A (010) slab of orthorhombic La₂Rh₂Ga intermetallic (Cmce, orthorhombic) was studied in RPBE, where its ΔE_N (RPBE) equals -0.90 eV. gamma-molybdenum monocarbide(10-10) was studied in RPBE, where its ΔE_N (RPBE) equals -1.11 eV. orthorhombic praseodymium osmium boride PrOs₂B₂(111) (Fddd, orthorhombic) was studied in RPBE, where its ΔE_N (RPBE) equals -0.87 eV. The (11-1) surface of SmNi2B2 (C2/c) was studied in RPBE, where its ΔE_N (RPBE) equals -1.25 eV. The (010) surface of LaPdAl2 (Cmcm) was studied in RPBE, where its ΔE_N (RPBE) equals -1.76 eV. orthorhombic thorium rhodium arsenide ThRhAs(101) (Pnma, orthorhombic) was studied in RPBE, where its ΔE_N (RPBE) equals -0.87 eV. Within RPBE, a (112) slab of tetragonal Ir₃Zn intermetallic (I4/mmm, tetragonal) is found to have a ΔE_N (RPBE) of -0.34 eV, a ΔE_O (RPBE) of 0.72 eV and a DFT-RPBE ΔΔE_ads(N − O) of -1.06 eV. orthorhombic barium cobalt nitride BaCoN(110) (Cmcm, orthorhombic) was studied in RPBE, where its ΔE_N (RPBE) equals 0.28 eV.